## MgHfTa2O8 (space group C2)
HSE06@PBE results
calculated band gap E_g: 5.72 eV